Simulation summary

Q: What does GGA-PBEsol give for the (110) face of Pd5 Sc4 Zr1 [P4/mmm] (6.8 Å film)?
A: The work function is 3.7 eV.

Task: estimate the PET-OMat-S (machine-learned potential) result for Al2 As1 P1 [Pca2_1].
Answer: energy of formation -0.4 eV per atom

Task: estimate the HSE result for Cs2 Cu6 S2 Se1 Te1 [Cm] (remark: doubtful: it relaxed to a cell whose proportions differ from the given one's by over 8%).
Answer: energy of mixing from CsCu3SSe and CsCu3STe in the P3m1 structure 1.851 meV/atom

Q: What does HISS give for a neutral Pd vacancy in PdZn5 [P-62m] (36-atom cell)?
A: The density of states within about 0.4 eV of the Fermi level is 0.213 states/eV per atom.

Task: estimate the LDA result for a (101) thin film of Cu2 V1 (about 10 Å thick ({331} on the underlying cubic axes), with Au for the outermost Cu).
Answer: density of states within about 0.2 eV of the Fermi level 1.029 states/eV per atom and largest spin moment on one atom 0.002 μB

Task: estimate the GGA-PBEsol result for the (101) face of Ge3 Mo4 V1 [I4/mcm] (10.9 Å film).
Answer: work function 4.4 eV

Q: What does r²SCAN give for lead incorporated on the bismuth sublattice in Au7 Ba2 Bi1 [P-4m2] (1 in 4)?
A: The density of states within about 0.4 eV of the Fermi level is 0.326 states/eV per atom.

Q: What does vdW-DF2 give for the (100) face of Ca2 Cu9 Sc1 [C2/m] (4.1 Å film) (remark: doubtful: it includes the strain energy of another functional's geometry)?
A: The surface energy is 0.7 J/m².

Task: estimate the GGA-PBEsol result for CoNi3Cu2 [P3m1].
Answer: density of states within about 0.2 eV of the Fermi level 0.965 states/eV per atom, spin polarisation near the Fermi level -60.84 %, shear modulus (Hill average) 91.70 GPa, Young's modulus (Hill average) 240.1 GPa, elastic constant C11 369.3 GPa and elastic constant C12 147.7 GPa

Q: What does optB88-vdW give for the (10-10) face of Mn1 Ni5 [P-62m] (14.8 Å film)?
A: The net moment is 1.1 μB per atom.

Q: What does PBEsol+DMFT give for Ta substituting for Y in cubic Laves phase YCo2 [Fd-3m] (1 in 8)?
A: The largest lasting moment of a d shell in the paramagnet is 0.391 μB and the largest instantaneous moment of a d shell is 1.510 μB.

Task: estimate the MACE-MPA-0 (machine-learned potential) result for TaNb3Mn2Ru6 [I4mm].
Answer: bulk modulus 213 GPa

Q: What does PET-OMat-S (machine-learned potential) give for the (11-20) face of Ca1 La2 P1 [R-3m] (4.0 Å film)?
A: The surface energy is 0.7 J/m².

Q: What does r2SCAN+SOC give for the (110) face of Ir1 Pt8 [I4/mmm] (11.7 Å film)?
A: The work function is 5.6 eV.

Task: estimate the r²SCAN result for Co2PtPdSi2 [P4mm].
Answer: lattice constant a 3.559 Å and lattice constant c 5.949 Å

Task: estimate the PET-OMat-S (machine-learned potential) result for a neutral ruthenium-on-magnesium antisite defect in Ir1 Mg1 Ru1 Sn1 [F-43m] (32-atom cell, from the pure elements).
Answer: defect formation energy 1.6 eV

Q: What does r²SCAN give for the (11-20) face of Cl6 Cs1 Li1 Sn1 [P312] (13.0 Å film)?
A: The surface energy is 0.2 J/m².

Task: estimate the r²SCAN result for a 2D sheet of H2 S2 Se1 Th2.
Answer: electron affinity 4.4 eV

Task: estimate the r²SCAN result for a neutral V-on-Cr antisite (14-fold site) in V2Cr3 [I4/mmm] (25-atom cell).
Answer: density of states within about 0.4 eV of the Fermi level 0.843 states/eV per atom

Task: estimate the r²SCAN result for O4 Si1 Sr2 [Fddd].
Answer: volume 15 Å³ per atom

Q: What does GGA-PBEsol give for tin incorporated on the indium sublattice (site 2 of 2) in In3 N2 Y9 [P-3m1] (1 in 6)?
A: The substitution energy is -0.5 eV.

Q: What does r2SCAN+rVV10 give for Al3 Co1 Cu2 Li1 Sc1 Zr1 [Pm]?
A: The volume is 16 Å³ per atom.

Task: estimate the r²SCAN result for a neutral iridium-on-gold antisite defect in Au2 Ir1 Sc1 [P4/mmm] (32-atom cell, from the pure elements).
Answer: defect formation energy -0.1 eV

Q: What does BEEF-vdW give for a neutral Pb vacancy (next to 3 Se and 3 Te) in Pb8SSe3Te4 [R-3m] (32-atom cell)?
A: The computed widest gap near the Fermi level is 0.665 eV and the computed gap between filled and empty levels is 0.000 eV.

Task: estimate the r²SCAN result for a neutral palladium vacancy in Pd1 Pt2 [I4/mmm] (27-atom cell, Pd-rich).
Answer: defect formation energy 1.1 eV

Task: estimate the WC result for the (100) face of Pb4 S3 Se1 [Pmmn] (8.4 Å film).
Answer: computed band gap 1.2 eV

Task: estimate the r²SCAN result for the (11-20) face of Au2 Ba1 Ga2 Hf1 [P-6m2] (4.4 Å film).
Answer: mean distance to the nearest neighbour 2.822 Å, distance between the film's outermost nuclei 2.576 Å and shortest distance between two atoms 2.672 Å

Task: estimate the GGA-PBEsol result for Hf1 Mo4 O16 Zr1 [C2].
Answer: volume 13 Å³ per atom

Task: estimate the CHGNet 0.3.0+D3(BJ) (machine-learned potential) result for the (100) face of Mg1 Si1 Sr1 [Pnma] (11.6 Å film).
Answer: surface energy 0.8 J/m²

Task: estimate the r2SCAN+SOC result for Ca3 Sr4 [I4/mmm] (remark: doubtful: it includes the strain energy of another functional's geometry).
Answer: energy of formation 0.0 eV per atom

Q: What does vdW-DF3-opt2 give for the (110) face of Rh1 Ta1 Zr2 [P4/mmm] (9.3 Å film)?
A: The work function is 4.2 eV.

Q: What does MS-PBEl give for arsenic incorporated on the selenium sublattice in Ca2 Se1 Te1 [P4/mmm] (10% As)?
A: The computed widest gap near the Fermi level is 1.471 eV and the computed gap between filled and empty levels is 0.323 eV.